First-principles data

[r2SCAN+rVV10] GaScSeTe2 in #166: lowest zone-centre optic mode frequency (negative when imaginary) = -56.44 cm⁻¹
[DFT-HSE06] Ga4P3As in R-3m, on the lattice of In4P3As: lowest zone-centre optic mode frequency (negative when imaginary) = -122.6 cm⁻¹